First-principles data

According to DFT-r2SCAN, Au2O4Zn in I41/amd, tetragonal has a CBM effective mass of 0.84 m₀.
According to r²SCAN+rVV10, S7Sr3U in Imm2, orthorhombic has a CBM effective mass of 5.00 m₀.
According to DFT-r2SCAN, Ca2ILiO6 in P21/c, monoclinic has a CBM effective mass of 1.00 m₀.
According to DFT-r2SCAN, rhombohedral OPPrZn has a CBM effective mass of 0.69 m₀.